| compound | space group | theory | hole effective mass along the a axis [mₑ] | m_h* along b [mₑ] | hole effective mass along the c axis [mₑ] |
|---|---|---|---|---|---|
| TiBrCl2 | Amm2 | r2SCAN+U+rVV10 | 0.92 | 8.9 | 26 |